{"formula": "(0001) face of β-Si3N4 bearing 6.0 NH2 and 6.0 NH per 100 Å²", "case": "reaction Ta-N-H* + AlMe3 → Ta-N-AlMe2* + CH4 (next cycle's ligand exchange; following N-H* + TaCl5 → N-TaCl4* + HCl and then N-TaCl4* + NH3 → N-TaCl3(NH2)* + HCl and then N-TaCl3(NH2)* + NH3 → N-TaCl2(NH2)2* + HCl and then N-TaCl2(NH2)2* + NH3 → N-TaCl(NH2)3* + HCl and then N-TaCl(NH2)3* + NH3 → N-Ta(NH2)4* + HCl; the grafted Ta is bonded to one NH of the surface), lateral cell size 1.50 nm²", "xc": "r2SCAN+rVV10", "remark": "not checked against measurements", "adsorption energy E_ads of the reactant (negative = exothermic) [eV]": -1.74, "energy of the separated products relative to the separated reactants [eV]": -2.32, "overall reaction energy at the most favourable site found (isolated reactants → isolated products) [eV]": -2.44, "reaction energy from isolated reactants to adsorbed products (before desorption) [eV]": -2.43, "energy required to desorb the gaseous product [eV]": 0.10}
{"formula": "α-cristobalite SiO2(101) with 4.9 single silanols per nm²", "case": "reaction O-SnBr3* + H2O → O-SnBr2(OH)* + HBr (co-reactant's ligand exchange; following O-H* + SnBr4 → O-SnBr3* + HBr; the grafted Sn is bonded to one O of the surface), 1.63 nm² cell", "xc": "r2SCAN+rVV10", "remark": "not checked against measurements", "adsorption energy E_ads of the reactant (negative = exothermic) [eV]": -1.04, "energy of the separated products relative to the separated reactants [eV]": 0.52, "reaction energy from isolated reactants to adsorbed products (before desorption) [eV]": 0.05, "energy required to desorb the gaseous product [eV]": 0.47}
{"formula": "H-terminated Ge(110) (one H per surface Ge atom)", "case": "etch step (*Ge)(*GeH)2Ge(OCH3) + HF(g) → (*Ge)(*GeH)GeF(OCH3) + *GeH2 (HF breaking the Ge-Ge chain bond), 1.36 nm² slab model", "xc": "HSE06-D3(BJ)//r2SCAN+rVV10", "remark": "not checked against measurements", "adsorption energy E_ads before reaction (negative = exothermic) [eV]": -0.46, "reaction energy from separated reactants to product [eV]": 0.71, "ΔEr for the best of the sites examined (separated reactants to product) [eV]": 0.67}
{"formula": "β-Ga2O3(010) covered by 2.9 terminal F and 8.7 bridging F atoms per nm²", "case": "etch step HCl(g) → Cl (on 1 Ga) + H (on 1 O) (HCl splitting its H-Cl bond, starting over Ga and O), 1.37 nm² slab model", "xc": "rev-vdW-DF2//r2SCAN+rVV10", "remark": "not checked against measurements; the surface is metastable, as it has a lower form", "adsorption energy E_ads before reaction (negative = exothermic) [eV]": -0.62, "reaction energy from separated reactants to product [eV]": -0.55, "lowest-energy-product ΔE for the same dissociation, from separated reactants, bonding may differ from the equation [eV]": -0.90}